First-principles data

suspended 6-cation-layer-thick TiO2 membrane cut parallel to the (112) plane of anatase (I41/amd), with 1 × (O replaced by 2 Cl) on each face per 29 Å² cell by one-shot HSE06 on r2SCAN+rVV10 orbitals and geometries (remark: not checked against measurements; these methods wrongly put other TiO2 phases below rutile) -> energy relative to the bulk rutile (P42/mnm) phase and free HCl and H2O at 0 K 71.5 meV per cation, energy of the crystal that it was cut from relative to the bulk rutile (P42/mnm) phase -90.5 meV per cation